Calculated properties

When Zr3C2 (space group P-3m1) is calculated with TM, the enthalpy of formation is -0.8 eV per atom.
We ran DFT (r2SCAN) on Br2 Pb3 S2 (space group C2/m, #12) and found that its average nearest-neighbor distance around Br (CN = 4) is 3.204 Å.